At the r2SCAN+rVV10 level, SrIrAl in #129 shows a volume of 24 Å³ per atom.

At the HSEsol level, Cs24Sn7As2Te22Se in #1 (spin-restricted) shows a density of 4.61 g/cm³.